Calculated properties

Calculations on CoCu [P2/m] with DFT (PBEsol) yield a closest atom–atom distance of 2.416 Å.
Calculations on LiSbSe2 [#11] with DFT (PBE) yield a closest atom–atom distance of 2.534 Å.
With DFT (PBE), we obtain for IrCo4 [C2/m] a closest atom–atom distance of 2.460 Å.
Calculations on BaSb2 [C2/m] with DFT (PBE) yield a closest atom–atom distance of 2.992 Å.